Calculated properties

At the PBE+D3(BJ) level, InAlP2 (F-43m) shows a formation energy from the elements of -0.36 eV/atom.
According to r2SCAN+SOC, indium monoantimonide (Fm3̄m, cubic) (with the lattice vectors of InAs) has a density of states within about 0.2 eV of the Fermi energy of 0.446 states/eV per atom and a Fermi-surface average of vF of 10.76 10⁵ m/s.
According to PW91, Hg₂TeS (P4/mmm, tetragonal) has a calculated VBM–CBM gap of 0.00 eV.
According to SevenNet-0+D3(BJ) (machine-learned potential), Ga₂TeSe (P6̄m2, hexagonal) (uniaxial strain ε = -2.4% along [112̄0]) has a mean atomic volume of 26.9 A^3/atom.
At the GFN1-xTB (tight binding) level, zinc-blende GeC (F-43m) (+1% biaxial strain in the (001) plane) shows an electron band mass of 0.34 m0.
At the PET-MAD-S 1.6+D3(BJ) (machine-learned potential) level, Ga₈Te₂Se₃S₃ (P3m1, trigonal) (remark: without LO-TO splitting) shows a top zone-centre optical mode of 331 cm⁻¹.
At the PET-MAD-S 1.6+D3(BJ) (machine-learned potential) level, HfPtSe₄ (P2/m, monoclinic) (remark: without LO-TO splitting) shows a top zone-centre optical mode of 225 cm⁻¹.
At the PBEsol level, W₂Hf₂SeTe₇ (P3m1, trigonal) (remark: doubtful: it includes the strain energy of another functional's geometry) shows a formation energy from the elements of -0.37 eV/atom.
According to PBEsol, Zr3CN (R3c) has a density of states within about 0.2 eV of the Fermi energy of 0.776 states/eV per atom.
According to CHGNet 0.3.0 (machine-learned potential), Ti₅Si₃C (P6₃/mcm, hexagonal) (ε_biax = +1.5% in the (0001) plane, all other strains zero) has a strain energy per atom of 7.396 meV per atom and a half-trace of the in-plane stress tensor (compression negative) of 5.076 GPa.
At the PBE+U level, LaPrCr2O6 (Pmc21) shows a mean atomic volume of 12.2 A^3/atom.
At the HSE06@PBE level, tin(II) oxide (Cmc2₁, orthorhombic) shows a calculated minimum direct band gap of 2.402 eV. Measurements on SnO (P4/nmm) find a smallest direct gap of 2.5 eV.